* an O vacancy near the interface of amorphous HfO2 on amorphous Al2O3, 0.9 Å into the amorphous Al2O3 from interface 1: TASK (remark: one site in one model; shallow levels aren't counted; a lower structure may be missing) equilibrium trap charge state with EF at Ev of a-HfO2 2 e, stable defect charge for the Fermi level at the bottom of the conduction band of amorphous HfO2 0.00 e